r2SCANh run on ThCr2Si2-type BaZn2As2 finished: net spin moment = 0.00 μB per atom
r²SCAN run on MnGeTe2 (space group R-3m, #166) finished: net spin moment = 0.00 μB per atom
r²SCAN run on Ba3Tl2P4 (space group C2/c, #15) finished: net spin moment = 0.00 μB per atom
r²SCAN run on AgYF4 (space group P3, #143) finished: net spin moment = 0.00 μB per atom
r²SCAN run on Cs4Pd3Pt2 (space group P6_3/mmc, #194) finished: net spin moment = 0.21 μB per atom
PBE0 run on KMg2(CO3)2(HCO3)·2H2O (space group P1, #1) finished: net spin moment = 0.00 μB per atom
HSE06 run on Sr2OTe (space group I-42d, #122) finished: net spin moment = 0.00 μB per atom
r2SCAN+rVV10 run on FeCrO2(OH)2 (space group Pm, #6) finished: net spin moment = 0.25 μB per atom